DFT results

We ran r2SCAN, with faces that a learned potential relaxed and DFT didn't on Ba3Co10O17 in R-3m and found that its formation energy of a 5 nm particle, from slabs that a learned potential relaxed and DFT didn't is -1.544 eV per atom.
We ran DFT (r2SCAN) on IrCu48Sn15 in Fmm2 and found that its volume is 13.9 Å³ per atom.
We ran r2SCAN+U on double perovskite Ca2CoTeO6 and found that its calculated least direct gap is 2.78 eV and its calculated band gap with spin-orbit coupling is 2.78 eV.
When cubic Ga1 O1 Ti3 in Pm-3m is calculated with DFT (r2SCAN), the volume is 13.8 Å³ per atom.
When rhombohedral La3 O6 Sc1 in R-3 is calculated with DFT (r2SCAN), the energy of formation is -3.73 eV per atom.
We ran DFT (r2SCAN) on cubic Ni1 Sc1 in Pm-3m and found that its shear modulus is 49 GPa and its Young's modulus is 129 GPa.
When K2CuP in Cmcm is calculated with derived from HSE06, and from the study of doping limits (r2SCAN+rVV10, against HSE06's band edges), the span between the two doping limits is 2.53 eV.
When a H interstitial defect (H_i) in orthorhombic C1 F1 N1 S1 Sn1 in Pnma is calculated with the study of a defect (r2SCAN+rVV10, against HSE06's band edges), the defect's formation energy in mid-gap, under the growth that favours it is 1.75 eV.
When tetragonal Sn3 Te1 in P4/mmm is calculated with r2SCAN+rVV10, the shear modulus is 30 GPa and the Young's modulus is 75 GPa.
When SnTa2O6 in C2/c is calculated with an optimally tuned hybrid with spin-orbit coupling, the calculated band gap is 3.79 eV.
When monoclinic Co1 Fe1 Si2 in P2_1 is calculated with DFT (r2SCAN), the volume is 10.7 Å³ per atom.
When PtIrO4 in Cmmm is calculated with DFT (r2SCAN) (remark: the magnetic order is undecided), the largest atomic moment is 0.38 μB, the magnetisation is 0.00 T, the size of the spin polarisation at Fermi level is 0.00 % and the lead of parallel spins over the best other order is -3 meV per magnetic atom.